We ran harmonic transition-state theory on r2SCAN+rVV10//rev-vdW-DF2 on the W(110) surface reaction step WBr5(s) + BH2(s) → WBr4(s) + BH2Br(s), with (s) denoting an adsorbed surface species (remark: the same calculation in rev-vdW-DF2 missed its lab check on barriers; only an estimate, as no saddle converged) and found that its log10 of the forward rate constant in s⁻¹ (200 °C, per site at unit coverages) is 10.1, its log10 of the forward rate constant in s⁻¹ (300 °C, per site at unit coverages) is 10.7, its log10 of the forward rate constant in s⁻¹ (400 °C, per site at unit coverages) is 11.2 and its log10 of the backward rate constant in s⁻¹ (300 °C, per site at unit coverages) is 10.3.